Calculated properties

Within PET-MAD-S 1.6 (machine-learned potential), the Ir-Zn-In compound Ir4Zn3In3 [P2/m, #10] (remark: without LO-TO splitting) is found to have a top zone-centre optical mode of 239 cm⁻¹.